Computed values

[DFT-LDA] NiAl (space group P63/mmc): N(E) within ~0.2 eV of E_F = 0.357 states/eV per atom, average Fermi velocity = 7.242 10⁵ m/s
[DFT (PBEsol)] Ag5Cd (space group F-43m, no. 216): N(E) within ~0.2 eV of E_F = 0.354 states/eV per atom
[HSE06 hybrid DFT] IrCoGe2 (space group Pmn2_1, no. 31), under uniaxial strain of +2% in the [010] direction (remark: doubtful: it relaxed to a cell whose proportions differ from the given one's by over 8%): N(E) within ~0.2 eV of E_F = 0.164 states/eV per atom, ΔE vs. the undeformed cell = 3.938 meV/atom, uniaxial stress σ (positive in tension) = 4.712 GPa
[DFT (PBEsol)] Bi2Mn (space group Pnnm, no. 58) (remark: not the ground state): N(E) within ~0.2 eV of E_F = 0.881 states/eV per atom, DOS spin polarization near E_F = -40.99 %, Voigt–Reuss–Hill shear modulus = 26.57 GPa, modulus of elasticity (Hill average) = 63.62 GPa, largest on-site spin moment = 3.020 μB, Poisson's ratio ν_H in the Hill approximation = 0.198
[WC] AuNi4Lu (space group F-43m, no. 216): N(E) within ~0.2 eV of E_F = 1.106 states/eV per atom
[r2SCAN meta-GGA] Ga3AsSb2 (space group P3m1, no. 156), pressurized to 6 GPa: N(E) within ~0.2 eV of E_F = 0.014 states/eV per atom
[vdW-DF3-opt1] NiMoHf2 (space group P4/mmm, no. 123): N(E) within ~0.2 eV of E_F = 0.848 states/eV per atom, average Fermi velocity = 3.538 10⁵ m/s
[optB88-vdW] ZnCaSi (space group C2/m, no. 12): N(E) within ~0.2 eV of E_F = 0.285 states/eV per atom
[r2SCAN meta-GGA] TaMoN (space group P4/nmm, no. 129), with the lattice vectors of ZrTaN: N(E) within ~0.2 eV of E_F = 0.608 states/eV per atom, Drude ħω_p (rms average over x, y and z) = 4.586 eV, ω_p (basal plane) = 4.736 eV, intraband plasma frequency ω_p (E ∥ c) = 4.271 eV, direction-averaged ρλ = 10.80 10⁻¹⁶ Ω m², ρλ perpendicular to the c-axis = 9.951 10⁻¹⁶ Ω m²
[HSE06 hybrid DFT] Au2Sn (space group I4/mcm) (remark: doubtful): N(E) within ~0.2 eV of E_F = 0.267 states/eV per atom
[HSE06 hybrid DFT] SnAg2Au (space group I-4m2, no. 119): N(E) within ~0.2 eV of E_F = 0.180 states/eV per atom, average Fermi velocity = 12.40 10⁵ m/s
[rMS-RPBEl] Al2Ru2La (space group I4/mmm, no. 139): N(E) within ~0.2 eV of E_F = 0.532 states/eV per atom
[optB88-vdW] ditantalum silicide (Ta2Si) (space group I4/mcm, no. 140): N(E) within ~0.2 eV of E_F = 0.591 states/eV per atom
[HSE06 hybrid DFT] CaPd2PSi (space group I4mm), on the lattice of CaPd2PAs: N(E) within ~0.2 eV of E_F = 0.330 states/eV per atom
[r2SCAN+rVV10] BaSbAs (space group Cmmm, no. 65), pressurized to 4.5 GPa (remark: doubtful): N(E) within ~0.2 eV of E_F = 0.274 states/eV per atom
[DFT-LDA] TiNb2Rh3 (space group P4/mmm): N(E) within ~0.2 eV of E_F = 0.765 states/eV per atom